When an In atom (bonded to 5 O; 2.64 Å from the defect) at interstitial H (charge -1; as a hydroxyl; nearest metals Ga at 2.3 Å, Zn at 2.3 Å, In at 2.6 Å, Ga at 2.8 Å and Ga at 3.0 Å) in amorphous phase of In-Ga-Zn-O with 1:2:1 cation stoichiometry is calculated with HSE06 on r2SCAN geometries (remark: such values missed their lab check, which had only other elements; a learned potential made the glass; it may ionize in a larger cell; metals trap two of the electrons, and in HSE06 such forms are almost never as stable as charge +1), the quadrupole coupling C_Q of ¹¹⁵In is 339 MHz.
We ran r²SCAN on an In atom (bonded to 6 O; 3.74 Å from the defect) at interstitial H (charge -1; as H on metal; nearest metals Ga at 1.6 Å, Zn at 1.8 Å, Ga at 3.0 Å, Zn at 3.2 Å and Ga at 3.3 Å) in amorphous InGaZnO4 of low density (5.24 g/cm³) (remark: such values missed their lab check, which had only other elements; a learned potential made the glass; usually not the lowest form at this charge) and found that its quadrupole coupling C_Q of ¹¹⁵In is 124 MHz and its field-gradient asymmetry η is 0.47.
We ran LAK on r2SCAN geometries on an In atom (bonded to 6 O at 2.09 to 2.35 Å) (the higher in coupling of 2 such) in In₂O₃ (amorphous) (pristine, quenched model 1) (remark: such values missed their lab check, which had only other elements; a learned potential made the glass) and found that its quadrupole coupling C_Q of ¹¹⁵In is 237 MHz.
We ran LAK on r2SCAN geometries on an In atom (bonded to 5 O and 1 H; to 6 O without the defect; 2.20 Å from the defect) at an O vacancy holding one H (charge +1; as H on metal; the missing O was bonded to 2 In and 1 Zn; nearest metals In at 2.0 Å, Zn at 2.1 Å, In at 2.2 Å, In at 3.1 Å and Zn at 3.7 Å) in indium zinc oxide (amorphous, 1 In per 1 Zn) (remark: such values missed their lab check, which had only other elements; a learned potential made the glass) and found that its quadrupole coupling C_Q of ¹¹⁵In is 240 MHz.
We ran LAK on r2SCAN geometries on an In atom (bonded to 6 O; 3.69 Å from the defect) at interstitial H (charge -1; as H on metal; nearest metals In at 1.8 Å, Zn at 1.8 Å, In at 2.8 Å, Zn at 2.8 Å and Zn at 3.0 Å) in amorphous phase of In-Ga-Zn-O with 3:1:2 cation stoichiometry (remark: such values missed their lab check, which had only other elements; a learned potential made the glass; usually not the lowest form at this charge; includes a lasting rearrangement of the glass) and found that its quadrupole coupling C_Q of ¹¹⁵In is -65 MHz.
We ran LAK on r2SCAN geometries on an In atom (bonded to 6 O; 3.50 Å from the defect) at an O vacancy holding one H (charge +1; as H on metal; the missing O was bonded to 1 In, 1 Ga and 2 Zn; nearest metals In at 1.9 Å, Zn at 2.0 Å, Zn at 2.1 Å, Ga at 2.2 Å and Ga at 3.6 Å) in amorphous phase of In-Ga-Zn-O with 2:1:1 cation stoichiometry (remark: such values missed their lab check, which had only other elements; a learned potential made the glass) and found that its quadrupole coupling C_Q of ¹¹⁵In is -342 MHz.
We ran LAK on r2SCAN geometries on an In atom (bonded to 5 O at 2.07 to 2.26 Å) in amorphous phase of In-Ga-Zn-O with 3:1:1 cation stoichiometry (pristine, quenched model 1) (remark: such values missed their lab check, which had only other elements; a learned potential made the glass) and found that its quadrupole coupling C_Q of ¹¹⁵In is 181 MHz.
We ran r2SCAN with semicore states on an In atom (bonded to 6 O at 2.11 to 2.44 Å) in indium gallium oxide (amorphous, 1 In per 1 Ga) (pristine, quenched model 4) (remark: such values missed their lab check, which had only other elements; a learned potential made the glass) and found that its quadrupole coupling C_Q of ¹¹⁵In is 224 MHz.
When an In atom (with a share of the trapped electrons; neighbours O at 2.07, 2.20, 2.28 and 2.44 Å; nearest metal Ga at 2.57 Å; 2.84 Å from the defect) at interstitial H (charge -1; as a hydroxyl; nearest metals Ga at 2.4 Å, Ga at 2.5 Å, Zn at 2.6 Å, Zn at 2.7 Å and In at 2.8 Å) in amorphous In-Ga-Zn oxide (In:Ga:Zn = 1:3:2) is calculated with r²SCAN (remark: such values missed their lab check, which had only other elements; a learned potential made the glass; metals trap two of the electrons, and in HSE06 such forms are almost never as stable as charge +1), the quadrupole coupling C_Q of ¹¹⁵In is -508 MHz and the field-gradient asymmetry η is 0.12.
When an In atom (bonded to 5 O at 2.02 to 2.30 Å) in indium gallium oxide (amorphous, 3 In per 1 Ga) (pristine, quenched model 4) is calculated with r²SCAN (remark: such values missed their lab check, which had only other elements; a learned potential made the glass), the quadrupole coupling C_Q of ¹¹⁵In is -260 MHz and the field-gradient asymmetry η is 0.10.
We ran r²SCAN on an In atom (with a share of the trapped electrons; neighbours O at 2.14, 2.14, 2.15 and 2.16 Å; nearest metal In at 3.13 Å; 1.84 Å from the defect) at an O vacancy (charge 0; the missing O was bonded to 3 In; nearest metals In at 1.8 Å, In at 2.3 Å, In at 2.3 Å, In at 3.1 Å and In at 3.6 Å) in amorphous phase of In-Ga-Zn-O with 10:1:1 cation stoichiometry (remark: such values missed their lab check, which had only other elements; a learned potential made the glass; it may ionize in a larger cell) and found that its quadrupole coupling C_Q of ¹¹⁵In is 229 MHz and its field-gradient asymmetry η is 0.63.
We ran r²SCAN on an In atom (bonded to 5 O; to 6 O without the defect; 2.89 Å from the defect) at interstitial H (charge -1; as H on metal; nearest metals In at 1.8 Å, In at 2.5 Å, In at 2.9 Å, Zn at 3.3 Å and Zn at 3.5 Å) in amorphous phase of In-Ga-Zn-O with 4:1:1 cation stoichiometry (remark: such values missed their lab check, which had only other elements; a learned potential made the glass; usually not the lowest form at this charge; includes a lasting rearrangement of the glass) and found that its quadrupole coupling C_Q of ¹¹⁵In is 365 MHz and its field-gradient asymmetry η is 0.31.
When an In atom (bonded to 5 O; 3.75 Å from the defect) at an O vacancy (charge +2; the missing O was bonded to 1 In, 1 Ga and 2 Zn; nearest metals Zn at 2.3 Å, Zn at 2.3 Å, Ga at 2.9 Å, Ga at 3.2 Å and In at 3.7 Å) in amorphous phase of In-Ga-Zn-O with 4:2:3 cation stoichiometry is calculated with HSE06 on r2SCAN geometries (remark: such values missed their lab check, which had only other elements; a learned potential made the glass; includes a lasting rearrangement of the glass; the sign means little, as η is near 1), the quadrupole coupling C_Q of ¹¹⁵In is 154 MHz.
We ran HSE06 on r2SCAN geometries on an In atom (bonded to 5 O; 3.46 Å from the defect) at interstitial H (charge +1; as a hydroxyl; nearest metals Zn at 2.7 Å, In at 2.7 Å, In at 2.9 Å, Zn at 3.0 Å and In at 3.2 Å) in indium zinc oxide (amorphous, 2 In per 1 Zn) (remark: such values missed their lab check, which had only other elements; a learned potential made the glass) and found that its quadrupole coupling C_Q of ¹¹⁵In is 232 MHz.
We ran HSE06 on r2SCAN geometries on an In atom (bonded to 5 O and 1 H; to 6 O without the defect; 2.33 Å from the defect) at an O vacancy holding two H (charge +2; as one H on metal and a hydroxyl; the missing O was bonded to 4 In; nearest metals In at 2.1 Å, In at 2.2 Å, In at 2.3 Å, In at 2.6 Å and In at 3.6 Å) in indium gallium oxide (amorphous, 2 In per 1 Ga) (remark: such values missed their lab check, which had only other elements; a learned potential made the glass) and found that its quadrupole coupling C_Q of ¹¹⁵In is 240 MHz.
When an In atom (bonded to 5 O; 3.93 Å from the defect) at interstitial H (charge -1; as H on metal; nearest metals Zn at 1.6 Å, In at 1.9 Å, Zn at 2.7 Å, Zn at 2.8 Å and Zn at 2.8 Å) in indium zinc oxide (amorphous, 1 In per 2 Zn) is calculated with HSE06 on r2SCAN geometries (remark: such values missed their lab check, which had only other elements; a learned potential made the glass; the structure isn't a minimum in HSE06; usually not the lowest form at this charge; the sign means little, as η is near 1), the quadrupole coupling C_Q of ¹¹⁵In is -147 MHz.